PBEsol on HSE06 geometries predicts that a substitutional Be impurity at the B site next to the B vacancy (Be_B–V_B) in h-boron nitride (at the measured lattice, charge -1, spin 1/2, about C1 symmetry, nucleus: N with 1 B at 1.44 Å, 1 N at 1.59 Å and 1 Be at 1.75 Å, 2.66 Å from the atom with the most spin) has an isotropic ¹⁴N hyperfine coupling a of 16.8 MHz, an axial ¹⁴N hyperfine coupling b (A∥ = a + 2b) of 3.10 MHz, a quadrupole coupling eQVzz/h of ¹⁴N of 6.49 MHz and a net spin on the atom (in its Voronoi cell) of 0.059 electrons.
r²SCAN ΔSCF predicts that C on Al's site next to Si on Al's site in α-Al2O3 (R-3c) (charge 0, atom: Al with 6 O at 1.86 to 2.19 Å and 1 C at 2.10 Å, 2.1 Å from the defect) (remark: such values missed their lab check, which had only other elements) has a core-level Al 2p binding-energy shift (relative to the perfect crystal) of -0.15 eV, an initial-state part of the Al 2p shift (relative to the perfect crystal) of 0.01 eV and a final-state (screening) part of the Al 2p shift (relative to the perfect crystal) of -0.16 eV.
r2SCAN gives an In atom (bonded to 5 O; 3.98 Å from the defect) at an O vacancy (charge +2; the missing O was bonded to 3 In and 1 Ga; nearest metals Ga at 2.0 Å, In at 2.3 Å, In at 2.7 Å, In at 2.8 Å and In at 3.1 Å) in amorphous In-Ga mixed oxide with a molar In-to-Ga ratio of 3:1 (remark: not checked against measurements; a learned potential made the glass; without the cell's charged background, about 0.2 eV higher per unit of positive charge; with the core hole its sign may differ) an initial-state In 1s binding-energy shift (relative to its element's mean in the defect-free film) of 0.09 eV and an initial-state In 1s binding-energy shift (relative to the same atom without the defect) of 0.17 eV.
r²SCAN ΔSCF on r²SCAN+rVV10 geometries gives a surface Hf atom (bonded to 5 O, and to F of the adsorbate; 1.2 Å below the adsorbate-free surface's top heavy atom) beside reacted XeF2 (split into Xe (with no bond to the surface) and 2 × F (on Hf)) on hydroxylated monoclinic HfO2(001) surface (7.6 bridging OH/nm²) (surface coverage 0.95 nm⁻²) (remark: its lab check passed, but had no case like this; its calibration, in a metal, may not carry over; other products may be lower; less sure for a transition metal in a compound) a core-level Hf 4f7/2 binding energy (from the vacuum level of the adsorbate-free surface, calibrated to one measured line) of 21.86 eV.
CCSD(T)//ωB97X-D3(BJ) gives the gas-phase dissociative ionization e⁻ + SnMe3(SMe) → SnMe2(SMe) + CH3⁺ + 2 e⁻ (remark: not checked against measurements) a thermochemical threshold energy at 0 K of 12.72 eV.
HSE06 predicts that a substitutional Ge impurity at the Si site next to a substitutional Hf impurity at the Si site (Ge_Si–Hf_Si) in alpha-quartz silicon dioxide (charge -1, spin 1/2, about C1 symmetry, nucleus: Ge with 4 O at 1.79 to 1.96 Å, part of the defect and with the most spin) (remark: a lower, rearranged state exists; the isotropic part lacks core polarization) has an isotropic ⁷³Ge hyperfine coupling a of -785 MHz and an axial ⁷³Ge hyperfine coupling b (A∥ = a + 2b) of -16.9 MHz.
optB88-vdW//rev-vdW-DF2 gives cod adsorbed on Al/Cu-terminated η2-CuAl(001) (axes b < c < a) (cod: 1,5-cyclooctadiene) (remark: the same calculation in rev-vdW-DF2 missed its lab check) an adsorption energy (negative if bound) of -1.53 eV and a formation energy (against CH4(g) and H2(g)) of 6.59 eV.
r²SCAN+rVV10 predicts that the Ti cluster of 3 atoms on β-Si3N4(10-10) carrying 4.5 NH2/nm² and 4.5 NH/nm² (remark: this method missed its lab check; reactions weren't searched for, so a lower one may exist) has an energy of a form that breaks surface bonds, relative to the lowest intact form of -1.91 eV.
LDA predicts that polar orthorhombic (Pca21) HfO2 with Sr on 6.25% of the cation sites and W on 6.25% of the cation sites (stress-free, one quasi-random Hf28Sr2W2O64 cell, uniform polarization reversal with oxygen crossing the cation planes, through Pbcm) (remark: the same calculation in r2SCAN+rVV10 missed its lab check; real films switch at far lower fields) has an intrinsic coercive field from the path's steepest slope (forward) of 18.4 MV/cm and an intrinsic coercive field from the path's steepest slope (backward) of 18.5 MV/cm.
HSE06 on r²SCAN geometries gives an O atom (bonded to 2 In, 1 Ga and 1 Zn; to 2 In and 1 Ga without the defect; 3.21 Å from the defect) at interstitial H (charge +1; as a hydroxyl; nearest metals Ga at 2.4 Å, Ga at 2.5 Å, Ga at 2.5 Å, Zn at 2.6 Å and In at 3.1 Å) in amorphous In-Ga-Zn oxide (In:Ga:Zn = 1:3:2) (remark: such values missed their lab check; a learned potential made the glass) a quadrupole coupling C_Q of ¹⁷O of 3.68 MHz.
PBEsol on HSE06 geometries predicts that a substitutional Ga impurity at the Mg site next to a substitutional Na impurity at the Mg site (Ga_Mg–Na_Mg) in periclase (magnesia) (charge -1, spin 1/2, about C2v symmetry, nucleus: Ga with 6 O at 2.08 to 2.29 Å, part of the defect and with the most spin) (remark: this charge is never the stable one) has a net spin on the atom (in its Voronoi cell) of 0.316 electrons.
r2SCAN predicts that an O atom (bonded to 2 Ga and 1 Zn; 3.68 Å from the defect) at interstitial H (charge -1; as a hydroxyl; nearest metals Zn at 2.4 Å, Ga at 2.4 Å, Zn at 2.4 Å, Zn at 2.6 Å and Ga at 3.2 Å) in amorphous Ga-Zn mixed oxide with a molar Ga-to-Zn ratio of 1:1 (remark: not checked against measurements; a learned potential made the glass; metals trap two of the electrons; includes a lasting rearrangement of the glass; without the cell's charged background, about 0.2 eV higher per unit of positive charge; with the core hole its sign may differ) has an initial-state O 1s binding-energy shift (relative to its element's mean in the defect-free film) of -0.15 eV and an initial-state O 1s binding-energy shift (relative to the same atom without the defect) of -0.14 eV.
ωB97M-V/C-PCM//B3LYP-D4 predicts that the aqueous-phase oxidation of AlCl2(H2O)-PH2 (a model cluster for AlP) with H2O2 at the Al-P bond (3 extra explicit H2O, [etchant] = 1 M, multistep oxidation pathway) (remark: this method missed its lab check; probably too high, as this functional overestimates saddles with a long O-O bond; includes the metal's uptake of water; the metal may hold too few waters) has a Gibbs energy of the fourth transition state relative to the separated reactants (P-O forms, Al-P breaks, O-O breaks and 2 H transfers, 25 °C) of -1.0 kJ/mol.
r2SCAN gives an O atom (bonded to 2 In and 1 Ga; 2.44 Å from the defect) at an O vacancy holding one H (charge -1; as H on metal; the missing O was bonded to 2 In, 1 Ga and 1 Zn; nearest metals In at 1.7 Å, Zn at 2.2 Å, Ga at 2.3 Å, In at 3.1 Å and Ga at 3.4 Å) in amorphous indium gallium zinc oxide with an atomic ratio of In:Ga:Zn = 2:3:1 (remark: such values missed their lab check; a learned potential made the glass; it may ionize in a larger cell; metals trap two of the electrons, and in HSE06 such forms are almost never as stable as charge +1) a quadrupole coupling C_Q of ¹⁷O of 5.50 MHz and a field-gradient asymmetry η of 0.68.
RPBE ΔSCF on r²SCAN+rVV10 geometries predicts that a C atom (bonded to 2 H and 2 C; one of 2 alike) of intact adsorbed trimethyl(pyrrolidino)silane on clean Cu(111) (surface coverage 0.67 nm⁻²) (remark: not checked against measurements) has a core-level C 1s binding-energy shift (relative to C bonded to 2 H and 2 C in gaseous SiMe3(NC4H8), after adding the adsorbate-free surface's work function) of -0.99 eV.
ωB97M-V//ωB97X-D3(BJ) predicts that the gas-phase reaction W(NH2)3Cl2 + NH3 → W(NH2)4Cl + HCl (remark: this method missed its lab check on activation energies; the saddle lies below the separated products; strong spin-orbit coupling is left out) has an activation enthalpy at 298 K (from separated reactants, doublet path) of 27.4 kJ/mol.
r²SCAN ΔSCF gives a substitutional As impurity at the N site next to a substitutional Zn impurity at the Ga site (As_N–Zn_Ga) in α-gallium(III) nitride (charge -1, atom: As with 3 Ga at 2.24 to 2.25 Å and 1 Zn at 2.26 Å, part of the defect) (remark: such values missed their lab check) a core-level As 3d binding-energy shift (relative to As on Ga's site at charge +2) of -5.83 eV, an initial-state part of the As 3d shift (relative to As on Ga's site at charge +2) of -5.90 eV and a final-state (screening) part of the As 3d shift (relative to As on Ga's site at charge +2) of 0.07 eV.
r²SCAN+rVV10 gives P21/c HfO2 with 6.25% of the cations replaced by La, charge-balanced by O vacancies at 1.56% site concentration (epitaxially strained to the (001) plane of the polar phase at +2% biaxial strain, in its own lowest-energy orientation, single Hf30La2O63 SQS) a mean in-plane stress (positive if tensile) of -0.4 GPa.
r²SCAN+rVV10 on rescaled r²SCAN geometries gives interstitial F (F_i) diffusion in AlNTi2 (#194) (remark: not checked against measurements) a migration barrier for diffusion in three dimensions (without zero-point energy) of 5.37 eV and a migration barrier for diffusion in three dimensions (with zero-point energy from r2SCAN) of 5.39 eV.
r2SCAN gives a substitutional Ti impurity at the In site (Ti_In) in wurtzite indium(III) nitride (defect charge of +1) a displacement of Ti from the lattice site of 0.01 Å.
PBEsol on r²SCAN+rVV10 geometries predicts that a shorted metal-ferroelectric-metal structure of Pca2_1 Hf0.5Zr0.5O2(001) with Mo(110) as top and bottom electrodes (8 cation planes thick, ordered alloy, bcc Mo strained to fit the film, abrupt single-domain model, polarization relative to cubic fluorite, Nb replacing the metal in the top electrode's first plane, P pointing toward the top interface) (remark: not checked against measurements) has a shift of the top interface's electron barrier from the unmodified interface's of -0.26 eV.
PBE0-D3(BJ) on r²SCAN+rVV10 geometries predicts that the reaction Si-C + H2S → Si-SH + H-C of one molecule with one Si-C bond in hydrogenated amorphous silicon carbide (SiC:H) with 42% H (modelled as Si40C44H60) (at one 1.89 Å bond picked for a low product, with the attacked Si bonded to 4 C, and the leaving C to 1 H and 3 Si at angles of 84°, 113° and 116° to the bond) (remark: the glass is a bond-switching model) has a calculated gap of the cell at Γ (before the molecule comes) of 4.57 eV, a calculated gap of the cell at Γ (with the molecule beside it, before it reacts) of 4.55 eV and a calculated gap of the cell at Γ (in the product) of 4.62 eV.
rev-vdW-DF2 on r²SCAN+rVV10 geometries predicts that the reaction As-Se + H2 → As-H + H-Se of one molecule with one As-Se bond in As2Se3 in non-crystalline form (at one 2.46 Å bond picked as typical, with the attacked As bonded to 3 Se, and the leaving Se to 1 Se and 1 As at an angle of 108° to the bond) (remark: not checked against measurements; a learned potential made the glass) has an energy of the molecule beside the bond before it reacts (relative to the free gas and the empty glass) of 0.58 eV.
G0W0@ωB97X-D3(BJ)//ωB97X-D3(BJ) gives gaseous NbF5(py) (name: pentafluoro(pyridine)niobium) (remark: not checked against measurements) a binding energy of occupied level 1 (counted from the highest, with levels of like energy grouped) of 10.7 eV, a binding energy of occupied level 2 (counted from the highest, with levels of like energy grouped) of 11.6 eV, a binding energy of occupied level 3 (counted from the highest, with levels of like energy grouped) of 12.3 eV, a binding energy of occupied level 4 (counted from the highest, with levels of like energy grouped) of 13.7 eV, a binding energy of occupied level 5 (counted from the highest, with levels of like energy grouped) of 14.0 eV and a binding energy of occupied level 6 (counted from the highest, with levels of like energy grouped) of 14.3 eV.
r2SCAN gives a substitutional Li impurity at the Ta site (Li_Ta) in rock-salt tantalum monocarbide (#225) (remark: not checked against measurements) a relaxation volume of -1.8 Å³, a slope of the formation energy with tensile biaxial strain in the (001) plane of 61 meV/% and a slope of the formation energy with tensile strain under uniaxial stress along [100] of 26 meV/%.
DD-PBE0 on HSE06 geometries gives Mg on Si's site next to Si on C's site in 4H-SiC (P63mc) (4H polytype, charge +3, spin 1/2, on the quasi-cubic site of C and the quasi-cubic site of Si, about Cs symmetry, nucleus: Si with 4 C at 1.82 to 1.97 Å, 1 Mg at 2.39 Å and 3 Si at 2.45 to 2.49 Å, part of the defect, 4.29 Å from the atom with the most spin) a net spin on the atom (in its Voronoi cell) of 0.000 electrons.
r²SCAN+rVV10 gives boron at the coincidence interface joining Mo(110) to a graphene bilayer (lowest-energy site, 1 solute per 1.12 nm², 16:22 surface-cell match, 6.2° rotation, graphene strained -0.1% and -2.6%) (remark: an idealized interface, with no sites tried inside the graphene) a shortest B-Mo distance from the solute of 2.06 Å, a Bader charge of the B solute of -1.06 e and a Voronoi volume of the B solute of 10.3 Å³.
RPBE//rev-vdW-DF2 predicts that atomic hydrogen bound to Ir(211) in the presence of 2.2 preadsorbed Cp ligands per nm² (simulation cell of 1.82 nm² in the surface plane) (remark: the same calculation in rev-vdW-DF2 missed its lab check on clean surfaces) has a formation energy (against H2(g)) of -0.45 eV.
ωB97M-V/SMD//B3LYP-D4 gives the aqueous cleavage of the Si-C bond of Si(OH)3-CH3 (a cluster model of a low-k organosilicate) by acid hydrolysis with H3O⁺ (2 further explicit waters, etchant at 1 mol/L, dissociative path) (remark: this method missed its lab check; probably too high, as the hydronium must stay beside the bond) a gas-phase electronic part of the Gibbs energy barrier at 25 °C of 53.2 kJ/mol, a continuum solvation part of the Gibbs energy barrier at 25 °C of 62.5 kJ/mol, a zero-point part of the Gibbs energy barrier at 25 °C of -0.7 kJ/mol, a thermal enthalpy part of the Gibbs energy barrier at 25 °C of -0.8 kJ/mol and an entropic (-TΔS) part of the Gibbs energy barrier at 25 °C of 49.7 kJ/mol.
binary-encounter-Bethe (BEB) theory on Hartree-Fock orbitals with an ωB97M-V threshold predicts that gaseous SiMe(vinyl) (name: methyl(vinyl)silicon) (remark: this method missed its lab check) has a peak total electron-impact ionization cross section of 11.7 Å².
r²SCAN ΔSCF on r²SCAN+rVV10 geometries gives a C atom (bonded to H and 2 C, and to 3 W of the surface; one of 2 alike) of intact adsorbed MgCp2 on clean W(110) (surface coverage 0.88 nm⁻²) (remark: not checked against measurements; partly dissociated, with a bond stretched by over 18%) a core-level C 1s binding-energy shift (relative to C bonded to H, 2 C and Mg in gaseous MgCp2, after adding the adsorbate-free surface's work function) of -0.37 eV, an initial-state part of the C 1s shift (relative to C bonded to H, 2 C and Mg in gaseous MgCp2, after adding the adsorbate-free surface's work function) of 2.53 eV and a final-state (screening) part of the C 1s shift (relative to C bonded to H, 2 C and Mg in gaseous MgCp2, after adding the adsorbate-free surface's work function) of -2.90 eV.
r²SCAN+rVV10 predicts that an O atom (bonded to C, and to Zr of the surface) of intact adsorbed MeCHO on hydroxylated monoclinic ZrO2(-111) surface (4.5 bridging OH/nm²) (surface coverage 0.75 nm⁻²) (remark: a bond of the surface opens) has a bond length O-C of 1.36 Å, a bond length O-Zr (to the surface) of 2.06 Å and a height above the adsorbate-free surface's top heavy atom of 0.4 Å.